Crystal	Symmetry	System	Theory	r_min(La–O), charge state q = -2 [Å]	off-center distance of the La dopant, charge state -2 [Å]
B-tantalum(V) oxide	No. 15	substitutional La impurity at the Ta site	r²SCAN	2.20	0.25